Simulation summary

compound  symmetry  system  method  result
MgCd2Zn3O6  Cm  +1.5% uniaxial strain along [001]  PBEsol  longest Cd–neighbour distance in the first coordination sphere 2.194 Å; ⟨ε⊥⟩ -0.609 %
Cd4SSeTe2  Pm  at 1 GPa  PBE  longest Cd–neighbour distance in the first coordination sphere 2.842 Å; volume change -2.294 %
MgCd2ZnSe4  Amm2  -  PBEsol  longest Cd–neighbour distance in the first coordination sphere 2.646 Å
NbCd  Pmma  +0.5% biaxial strain in the (001) plane  r2SCAN  longest Cd–neighbour distance in the first coordination sphere 3.153 Å; out-of-plane strain normal to (001) -0.397 %
thortveitite-type Cd2As2O7  C2/m  -2.4% uniaxial strain along [001]  PBEsol  longest Cd–neighbour distance in the first coordination sphere 2.342 Å; ⟨ε⊥⟩ 0.993 %
Mg2CdZn3O6  Cm  -0.75% uniaxial strain along [001]  r2SCAN  longest Cd–neighbour distance in the first coordination sphere 2.174 Å; ⟨ε⊥⟩ 0.282 %
Mg2CdO3  C2/m  +1.5% biaxial strain in the (100) plane  PBEsol  longest Cd–neighbour distance in the first coordination sphere 2.366 Å; out-of-plane strain normal to (100) -1.215 %
MgCd2Se3  P21  +0.5% uniaxial strain along [010]  r2SCAN  longest Cd–neighbour distance in the first coordination sphere 2.663 Å; ⟨ε⊥⟩ -0.175 %
ZnCdSSe  Pm  -1% uniaxial strain along [010]  r2SCAN  longest Cd–neighbour distance in the first coordination sphere 2.636 Å; ⟨ε⊥⟩ 0.312 %
Cd2HgS3  Imm2  -1.5% biaxial strain in the (001) plane  PBEsol  longest Cd–neighbour distance in the first coordination sphere 2.517 Å; out-of-plane strain normal to (001) 2.216 %
ordered CdTe0.5Se0.5  Cm  +1.5% uniaxial strain along [010]  r2SCAN  longest Cd–neighbour distance in the first coordination sphere 2.832 Å; ⟨ε⊥⟩ -0.549 %
MgCdSn2O4  Pm  at 8 GPa  PBE+D3(BJ)  longest Cd–neighbour distance in the first coordination sphere 2.356 Å; volume change -11.68 %